We ran PBEsol on a slab cut parallel to the (001) plane of cerium monotelluride (approx. thickness 12 Å, P instead of the outermost Te) and found that its mean distance to the nearest neighbour is 2.930 Å, its height between the outermost atoms is 9.077 Å and its distance from a replaced site to the nearest atom of the rest of the film is 2.813 Å.
We ran LDA on the (001) surface of Ni2GeSi (P21) (4.6 Å film) and found that its mean distance to the nearest neighbour is 2.308 Å, its distance between the film's outermost nuclei is 3.171 Å and its shortest distance between two atoms is 2.252 Å.
When the (010) surface of orthorhombic Ti2N2O (Cmc21, #36) (d_slab = 9.0 Å) is calculated with PBEsol, the mean distance to the nearest neighbour is 1.812 Å, the distance between the film's outermost nuclei is 8.712 Å and the shortest distance between two atoms is 1.752 Å.
When the (001) surface of rock-salt vanadium carbide (Fm-3m, #225) (d_slab = 16.6 Å) is calculated with PBE, the mean distance to the nearest neighbour is 2.032 Å, the distance between the film's outermost nuclei is 14.64 Å and the shortest distance between two atoms is 1.929 Å.
When a sheet of CrPI (R3m) (2 layers) is calculated with rev-vdW-DF2, the mean distance to the nearest neighbour is 2.503 Å, the height between the outermost atoms is 9.211 Å and the mean spacing of the layers is 6.137 Å.
We ran PBE on the (10-10) surface of Sc2AlN3 (P-3m1) (8.1 Å film) and found that its mean distance to the nearest neighbour is 2.010 Å, its distance between the film's outermost nuclei is 6.782 Å and its shortest distance between two atoms is 1.893 Å.
When a freestanding sheet of GaInSeS is calculated with PBEsol, the mean distance to the nearest neighbour is 2.466 Å, the height between the outermost atoms is 5.186 Å, the lattice constant a is 3.782 Å, the lattice constant b is 6.542 Å, the mean distance from S to its 3 nearest neighbours is 2.443 Å and the mean distance from Se to its 3 nearest neighbours is 2.547 Å.
We ran PBE on the (010) surface of β-TaNO (P21/c, #14) (d_slab = 7.6 Å) and found that its mean distance to the nearest neighbour is 1.976 Å, its distance between the film's outermost nuclei is 6.540 Å and its shortest distance between two atoms is 1.901 Å.
When a slab cut parallel to the (110) plane of RhRe (approximately 10 Å thick, {100} in cubic notation, with copper replacing the outermost rhodium) is calculated with PBE, the mean distance to the nearest neighbour is 2.596 Å, the height between the outermost atoms is 7.493 Å and the distance from a replaced site to the nearest atom of the rest of the film is 2.612 Å.
We ran LDA on the (11-20) surface of rhombohedral Al3In2P2As3 (R3m, #160) (d_slab = 8.1 Å) and found that its mean distance to the nearest neighbour is 2.420 Å, its distance between the film's outermost nuclei is 7.082 Å and its shortest distance between two atoms is 2.306 Å.
When the (010) surface of Li4GeSiS6 (Cm) (17.7 Å film) is calculated with PBE, the mean distance to the nearest neighbour is 2.247 Å, the distance between the film's outermost nuclei is 15.71 Å and the shortest distance between two atoms is 2.084 Å.
When a freestanding sheet of rhombohedral bismuth telluride (R-3m, #166) (2L) is calculated with PBE+D3(BJ), the mean distance to the nearest neighbour is 3.096 Å, the height between the outermost atoms is 17.68 Å and the mean spacing of the layers is 10.13 Å.
We ran PBE on the (100) surface of orthorhombic Zn5S3SeTe (Imm2, #44) (d_slab = 8.0 Å) and found that its mean distance to the nearest neighbour is 2.359 Å, its distance between the film's outermost nuclei is 6.949 Å and its shortest distance between two atoms is 2.295 Å.
We ran PBEsol on the (100) surface of monoclinic MgLi4 (C2/m, #12) (d_slab = 20.5 Å) and found that its mean distance to the nearest neighbour is 2.874 Å, its distance between the film's outermost nuclei is 19.05 Å and its shortest distance between two atoms is 2.788 Å.
When a slab cut parallel to the (100) plane of zirconia (approx. thickness 10 Å, Se instead of the outermost O) is calculated with PBEsol, the mean distance to the nearest neighbour is 2.134 Å, the height between the outermost atoms is 11.27 Å and the distance from a replaced site to the nearest atom of the rest of the film is 2.544 Å.
We ran PBE on the (0001) surface of alpha-Ga2O3 (R-3c) (9.1 Å film) and found that its mean distance to the nearest neighbour is 1.900 Å, its distance between the film's outermost nuclei is 6.977 Å and its shortest distance between two atoms is 1.798 Å.